PET-OMat-S (machine-learned potential) run on Sr2IrCoO6 [I4/m] finished: c11 = 190.7 GPa, c12 = 61.09 GPa, c13 = 103.9 GPa, c33 = 169.0 GPa, c44 = -30.79 GPa
PET-OMat-S (machine-learned potential) run on HfZrNi2Si4 [Pm], under biaxial strain of +3% in the (001) plane finished: strain energy per atom = 16.16 meV per atom, mean in-plane stress σ_∥ (positive = tensile) = 5.776 GPa
GGA-PBE run on LiPSe2 [Cc] (remark: without LO-TO splitting) finished: highest phonon wavenumber at q = 0 (without LO–TO splitting) = 386 cm^-1
GGA-PBEsol run on GaAl [R-3m], under biaxial strain of -3% in the (0001) plane (remark: doubtful: the k-mesh, or the interpolation on it, may be too coarse; without LO-TO splitting) finished: highest phonon wavenumber at q = 0 (without LO–TO splitting) = 235 cm^-1
GGA-PBEsol run on Sn2GeC [P3m1] finished: mean density of states in a window of roughly ±0.2 eV centred on E_F = 0.220 states/eV per atom
non-SCC DFTB (tight binding) run on high quartz (silica), under biaxial strain of +2% in the (0001) plane finished: strain energy per atom = 4.474 meV per atom, mean in-plane stress σ_∥ (positive = tensile) = 2.760 GPa
LDA run on Ti3AlN [Pm-3m], +2% uniaxial strain along [110] finished: uniaxial stress (tension positive) = 2.198 GPa
r²SCAN run on GaAlN2 [P3m1], (0001) plane strained biaxially by +2%, remaining dimensions unchanged finished: calculated direct gap E_g,dir = 3.122 eV
GGA-PBE run on TiPtS2Se2 [P2/m], keeping the SnPtS2Se2 lattice finished: DOS(E_F) = 0.319 states/eV per atom
LAK run on Nb2CSn MAX phase [P63/mmc] (remark: doubtful: it includes the strain energy of another functional's geometry) finished: formation enthalpy = -0.42 eV/atom
GGA-PBE run on SnSb2Te4, sheet finished: length of lattice vector a = 4.359 Å, mean nearest-neighbour (NN) spacing = 3.078 Å, thickness t measured between outermost atomic centres = 11.13 Å, shortest center-to-vertex distance in the Te coordination polyhedron = 3.014 Å, longest Te bond length in the first coordination shell = 3.208 Å
LDA run on K2NiF4-type Ba2ZrS4, under biaxial strain of -1% in the (001) plane (remark: without LO-TO splitting) finished: highest phonon wavenumber at q = 0 (without LO–TO splitting) = 414 cm^-1